Computed values

RPBE//r2SCAN+rVV10 predicts that the etch step (*N)2(*NH)Si(SH) + HF(g) + H2O(g) → (*N)2(*NH)SiF + H2O(g) + H2S(g) (HF replacing SH, with H2O as the proton's relay) on β-Si3N4(0001) surface with 6.0 NH2 groups and 6.0 NH groups per nm² (simulation cell of 1.50 nm²) (remark: not checked against measurements; a lower adsorbed state, with the proton already passed, may exist) has a coadsorption energy E_coads of both reactant molecules (negative = bound) of -0.53 eV.